First-principles data

When the cubic indium arsenide (110)/cubic hafnium oxide (110) interface is calculated with r2SCAN+rVV10, the work of interfacial separation is 0.93 J/m2, the d$_{min}$ (film–substrate) is 2.05 Å and the dipole potential step across the interface is 1.23 eV.
We ran r2SCAN+rVV10 on Cu3Au(111) on Ti-ended TiB2(0001) (aluminium diboride structure) and found that its work of separation (WoS) is 4.15 J/m2, its interfacial work of adhesion (bounded above by 2γ of the metal) is 3.26 J/m2, its angle of contact is 0 ° and its interface spacing is 2.10 Å.